First-principles data

- Hf2Ta3VC6 [C2/m], neutral interstitial boron atom (B_i), 36-atom cell: HSE12 DOS near E_F (about ±0.4 eV) 0.202 states/eV per atom